DFT results

crystal  space group  system  method  remark  E_surf [J m-2]
Ga3N2O2F11(011) surface  P21/c  -  r²SCAN+rVV10  -  0.30
CsI2Cl5(001) surface  P-1  -  r²SCAN+rVV10  -  0.15
c-zirconium(IV) nitride(211) surface  I-43d  -  r²SCAN  may be polar  2.08
La13Bi11O24Se12(110) surface  Amm2  -  r²SCAN  -  1.05
PdCdAs(112) surface  I4/mmm  -  r²SCAN  -  0.70
CsPdH3(001) surface  Immm  -  r²SCAN+rVV10  -  0.16
alpha-Hg2MoO4  C2/c  (010) surface  r²SCAN  -  0.20
orthorhombic silver thiocyanate(011) surface  -  -  r²SCAN  -  0.10